With transition-state theory with Eckart tunneling on ωB97M-V//ωB97X-D3(BJ), we obtain for the gas-phase conversion of Si(CH<sub>3</sub>)<sub>4</sub> to Si(CH<sub>3</sub>)<sub>3</sub>(SCH<sub>3</sub>) via protonolysis by CH<sub>3</sub>SH with release of CH<sub>4</sub> (remark: this method missed its lab check on rates) a log₁₀ of the rate coefficient in cm³ molecule⁻¹ s⁻¹ at 100 °C in the high-pressure limit of -45.7, a log₁₀ of the rate coefficient in cm³ molecule⁻¹ s⁻¹ at 200 °C in the high-pressure limit of -39.1, a log₁₀ of the rate coefficient in cm³ molecule⁻¹ s⁻¹ at 300 °C in the high-pressure limit of -34.7 and a log₁₀ of the rate coefficient in cm³ molecule⁻¹ s⁻¹ at 400 °C in the high-pressure limit of -31.5.
Calculations on TaCl<sub>5</sub> on an otherwise clean Ni(111) surface (molecularly adsorbed at 1.20 per nm²) with r2SCAN+rVV10 (remark: this method missed its lab check) yield a ΔE<sub>ads</sub> (negative means binding) of -3.07 eV.
With harmonic transition-state theory on r2SCAN+rVV10//rev-vdW-DF2, we obtain for Al(C<sub>2</sub>H<sub>5</sub>)<sub>3</sub>* → Al(C<sub>2</sub>H<sub>5</sub>)<sub>2</sub>* + C<sub>2</sub>H<sub>5</sub>* on Cl-precovered (6.9 nm⁻²) Al/Sc-terminated Al<sub>3</sub>Sc(111) (slab area 1.16 × 10⁻¹⁴ cm² per cell) (remark: the same calculation in rev-vdW-DF2 missed its lab check on clean surfaces' barriers; the layer rearranges into a higher form than its reference, and a lower one may exist; any barrier to entering the layer is left out; may be too fast, as any rise to the separated fragments isn't counted) a log10 of the reactive sticking coefficient at 300 °C, neglecting site blocking by the layer of -3.3.
With r2SCAN meta-GGA, we obtain for an In atom (bonded to 6 O; 3.46 Å from the defect) at an O vacancy (charge +2; the missing O was bonded to 3 In; nearest metals In at 2.4 Å, In at 2.5 Å, Zn at 2.8 Å, In at 3.2 Å and In at 3.4 Å) in amorphous In-Zn oxide (In:Zn = 2:1) (remark: not checked against measurements; a learned potential made the glass; without the cell's charged background, about 0.2 eV higher per unit of positive charge; with the core hole its sign may differ) an In 1s binding energy shift without final-state effects, relative to the In average in the defect-free film of 0.24 eV and an initial-state In 1s core-level binding energy shift relative to the same atom in the defect-free structure of 0.09 eV.
Calculations on the C-La pair (C<sub>O</sub>–La<sub>Hf</sub>) in monoclinic hafnia (charge 0, spin 1/2, on the O site with 4 Hf at a mean 2.20 Å, about C1 symmetry, nucleus: O with 1 C at 1.40 Å and 3 Hf at 2.21 to 2.38 Å, 1.4 Å from the atom with the most spin) with HSE06 hybrid DFT yield a ¹⁷O principal hyperfine coupling constant (smallest in magnitude) of 9.00 MHz, a ¹⁷O A-tensor eigenvalue of intermediate magnitude of 10.6 MHz, a ¹⁷O A-tensor eigenvalue of largest magnitude of -87.9 MHz and a core spin-polarisation contribution to A<sub>iso</sub>(¹⁷O) of 27.2 MHz.
Calculations on a Hf atom (bonded to 6 O at 2.01 to 2.78 Å, 1 F at 2.14 Å and 1 N at 2.73 Å; bonded to the added F; 2.8 Å into the amorphous HfO2 from the electrode's outer plane) at F on O's site (2.0 Å into the amorphous HfO2 from the electrode's outer plane) in a stack of TiN(001)–amorphous HfO<sub>2</sub>–TiN(001) junction with r2SCAN meta-GGA (remark: one small model of the interface; the stack has a lower, rebuilt form) yield a ground-state QTAIM charge of Hf of 2.72 e and a core-hole-induced increase in on-site electron occupation for bands within about 1 eV of E<sub>F</sub> of 0.55.
Calculations on polar Pca2₁ HfO<sub>2</sub> containing La on 6.25% of cation sites together with compensating O-site vacancies on 1.56% of O sites ((001) layer under equibiaxial strain of -3%, one Hf<sub>30</sub>La<sub>2</sub>O<sub>63</sub> special quasi-random cell, domain-wall-free switching through Pbcm with oxygen displaced across the cation layers) with DFT (PBEsol) (remark: the same calculation in r2SCAN+rVV10 missed its lab check; real films switch at far lower fields) yield an intrinsic coercive field for forward switching, from the steepest slope of the energy path of 20.4 MV/cm and a backward-switching intrinsic E<sub>c</sub>, from the steepest gradient of the energy–polarization path of 19.1 MV/cm.
Calculations on the initially bare (110) surface of rutile GeO<sub>2</sub> after exchanging 5.6 oxygen atoms per square nanometer for 2 fluorine atoms apiece (periodic surface cell, 1.07 nm² in area) with r2SCAN+rVV10 (remark: sensitive to the slab's thickness) yield a number of cleaved back bonds in the supercell of 0.
With rev-vdW-DF2, we obtain for the reaction Rh(C2H4)2(Cp)* → Rh(C2H4)(Cp)* + C2H4* on Rh(211) precovered with 11.2 H per nm² (slab area 1.78 × 10⁻¹⁴ cm² per cell) (remark: further bonds break past the saddle) a Rh-C separation at the saddle point for the dissociating bond of 2.31 Å, a rigid-slab imaginary frequency at the first-order saddle point, given as a positive number of 84 1/cm, a Bader charge on the adsorbate in the transition state (net) of -0.13 e and a zero-point energy correction to the forward activation energy of -0.01 eV.
Calculations on single Pb atom on Se-deficient freestanding monolayer 1T-PtSe<sub>2</sub>, one Se atom removed from the top surface with HSE06+rVV10 on r2SCAN+rVV10 geometries (remark: not checked against measurements; may not be converged; assumes that the spin changes freely) yield an activation energy for passing through the sheet from above, starting from the landing site of 3.02 eV and a through-sheet diffusion barrier from below, starting at the landing site of 2.12 eV.
With r2SCAN+rVV10, we obtain for a single Pd adatom on bare α-quartz SiO2(0001), closed by siloxane bridges (remark: this method missed its lab check on metal adatoms) an atomic adsorption energy with respect to the isolated atom (negative means binding) of -0.575 eV.
With optB88-vdW//rev-vdW-DF2, we obtain for the reaction IrCp(CO)2* + H* → Ir(CO)2* + CpH* on Ir(100) (remark: the same calculation in rev-vdW-DF2 missed its lab check; an adsorbate's ring lies on the surface, and has nearly left its metal; the path may rise further; only an estimate, as no saddle converged) an E<sub>TS</sub> − E<sub>IS</sub>, with the reactants adsorbed separately as the initial state of 1.14 eV.
With dielectric-dependent r2SCAN hybrid on r2SCAN geometries, we obtain for substitutional Cu on the Ga site at the As-core undissociated 60° dislocation in cubic GaAs (gallium(III) arsenide) (F-43m) (Burgers vector 1/2⟨110⟩, line along ⟨110⟩, glide plane (111), core structure: glide set, with a 5/7 ring and a single period, one defect per 16.0 Å of line) (remark: the same calculation in r2SCAN missed its lab check in Si) a defect–dislocation interaction energy at E<sub>F</sub> = E<sub>g</sub>/2 above the VBM, attraction counted as positive, charge 0 at the core and -2 in bulk of 0.74 eV.
With r2SCAN+rVV10, we obtain for an O atom (in HO2; bonded to O, and to Ti of the surface; accepting an H bond from O) of the adsorbed product of the step OH* + H2O2 → OOH* + H2O on (001)-oriented anatase TiO<sub>2</sub> after surface hydroxylation (4.7 × 10¹⁴ terminal OH groups/cm²) (at a coverage of 0.78/nm²) (remark: the real surface's full reconstruction is left out; the product may have lower forms) an O–O bond length of 1.45 Å, an adsorbate–surface O–Ti bond length of 1.88 Å, a H···A hydrogen-bond length (accepted from O) of 2.24 Å and a z − z(top heavy atom of the adsorbate-free surface) of 0.1 Å.
With DFT-LDA, we obtain for Si- and Ce-codoped o-Hf<sub>0.5</sub>Zr<sub>0.5</sub>O<sub>2</sub> (Pca2₁), Si at 3.12% and Ce at 3.12% of the cation sublattice (0 GPa, one Hf<sub>15</sub>Zr<sub>15</sub>SiCeO<sub>64</sub> quasirandom supercell, spatially uniform +P to −P switching, tetragonal pathway) (remark: not checked against measurements; the tetragonal structure is distorted) a ferroelectric switching barrier of 34.7 meV per formula unit, an energy difference between the reversed and initial states at fixed dopant positions of -3.9 meV per formula unit and a c-axis spontaneous polarization, half the polarization change on switching of 51.4 μC/cm².
With r2SCAN+rVV10, we obtain for the reaction O-TiCl3* + H2O → O-TiCl2(OH)* + HCl (co-reactant's ligand exchange; following O-H* + TiCl4 → O-TiCl3* + HCl; the grafted Ti is bonded to one O and two OH of the surface) on hydroxylated α-Al<sub>2</sub>O<sub>3</sub>(0001) surface with 15.3 nm⁻² of bridging OH (simulation box cross-sectional area: 1.37 nm2) (remark: this method missed its lab check on barriers) an E<sub>a</sub> (from the adsorbed state) of 0.85 eV, a transition state energy E<sub>TS</sub> referenced to the non-interacting reactants of 0.05 eV, a reverse barrier from the adsorbed products of 0.43 eV and an overall energy barrier including desorption (largest rise from any state to a subsequent one) of 1.02 eV.